First-principles data

Q: What does HSE06 ΔSCF on r²SCAN+rVV10 geometries give for a B atom (bonded to 3 Cl, and to O of the surface) of intact adsorbed BCl3 on HfO2 (amorphous, 6.7 surface F per nm²) (0.84 nm⁻² coverage) (remark: its lab check passed, but had no case like this; one small patch, and a learned potential made the glass; the surface is metastable, as it has a lower form)?
A: The core-level B 1s binding energy (from the vacuum level of the adsorbate-free surface, calibrated to one measured line) is 198.53 eV.

Task: estimate the r²SCAN ΔSCF on r²SCAN+rVV10 geometries result for a B atom (in B2H6; bonded to 4 H, and to Cu of the surface) of reacted B2H6 (rearranged) on clean Cu2O(111) slab (0.81 nm⁻² coverage) (remark: its lab check passed, but had no case like this; another termination may be more stable; the surface is metastable, as it has a lower form; includes a rearrangement of the slab; other products may be lower).
Answer: core-level B 1s binding energy (from the vacuum level of the adsorbate-free surface, calibrated to one measured line) 193.70 eV

Q: What does r²SCAN ΔSCF on r²SCAN+rVV10 geometries give for a B atom (in BCl; bonded to Cl, and to 2 O of the surface) of the adsorbed product of the step O-H* + O-BCl2* → (O)2BCl* + HCl (earlier: BCl3 binds at O-H and loses Cl as HCl) on amorphous InGaZnO4 surface with OH at an areal density of 6.9 nm⁻² (0.86 nm⁻² coverage) (remark: its lab check passed, but had no case like this; one small patch, and a learned potential made the glass; the surface is metastable, as it has a lower form; the product may have lower forms)?
A: The core-level B 1s binding energy (from the vacuum level of the adsorbate-free surface, calibrated to one measured line) is 196.72 eV.

Q: What does RPBE ΔSCF on r²SCAN+rVV10 geometries give for a B atom (bonded to 4 H and B; one of 2 alike) of intact adsorbed B2H6 on clean (100) facet of the cubic polymorph of TaN (distorted structure) (0.65 nm⁻² coverage) (remark: its lab check passed, but had no case like this; the thin slab distorts; the surface is metastable, as it has a lower form; the slab is probably too thin, so it may be 0.4 eV off; at best metastable, as a reacted form is lower)?
A: The core-level B 1s binding energy (from the Fermi level, calibrated to one measured line) is 190.04 eV.

Task: estimate the RPBE ΔSCF on r²SCAN+rVV10 geometries result for a B atom (bonded to 3 F, and to 3 W of the surface) of intact adsorbed BF3 on clean W(110) surface (0.88 nm⁻² coverage) (remark: its lab check passed, but had no case like this).
Answer: core-level B 1s binding energy (from the Fermi level, calibrated to one measured line) 193.01 eV